DFT results

HSE06 hybrid DFT run on PbAg2F6 (P-1) finished: sizes of the largest moments within atomic spheres (Ag) = 0.57 μB
HSE06 hybrid DFT run on serpentine Co3Si2O9H4 (P31m) finished: sizes of the largest moments within atomic spheres (Co) = 2.61 μB
HSE06 hybrid DFT run on RhCdNa2F8 (Cmmm) finished: sizes of the largest moments within atomic spheres (Rh) = 0.62 μB
HSE06 hybrid DFT run on Tc2CoBa3O9 (C2/m) finished: sizes of the largest moments within atomic spheres (Co) = 2.65 μB, sizes of the largest moments within atomic spheres (Tc) = 1.01 μB, sizes of the largest moments within atomic spheres (O) = 0.17 μB
HSE06 hybrid DFT run on Ir5AuS8 (F-43m) finished: sizes of the largest moments within atomic spheres (Ir) = 0.94 μB
HSE06 hybrid DFT run on AgCe2BaS5 (I4/mcm) (remark: HSE06 closes the semilocal gap, though in our runs on magnetic salts it nearly always widened so narrow a gap, so its electrons may have settled in another state) finished: sizes of the largest moments within atomic spheres (Ce) = 0.81 μB, sizes of the largest moments within atomic spheres (S) = 0.12 μB
HSE06 hybrid DFT run on brownmillerite-type AlMnSr2O5 finished: sizes of the largest moments within atomic spheres (Mn) = 3.28 μB
HSE06 hybrid DFT run on MnTl2CsBr5 (I4/mcm) finished: sizes of the largest moments within atomic spheres (Mn) = 4.41 μB
HSE06 hybrid DFT run on double perovskite MnCoNd2O6 (remark: 4f moments left out) finished: sizes of the largest moments within atomic spheres (Mn) = 2.75 μB, sizes of the largest moments within atomic spheres (Co) = 2.56 μB
HSE06 hybrid DFT run on Co3Li5O8 (P1) finished: sizes of the largest moments within atomic spheres (Co) = 0.95 μB
HSE06 hybrid DFT run on V2AgO6 (P-1) finished: sizes of the largest moments within atomic spheres (Ag) = 0.49 μB
HSE06 hybrid DFT run on Au2FeCuO6 (C2/c) finished: sizes of the largest moments within atomic spheres (Fe) = 3.92 μB, sizes of the largest moments within atomic spheres (Cu) = 0.99 μB, sizes of the largest moments within atomic spheres (O) = 0.12 μB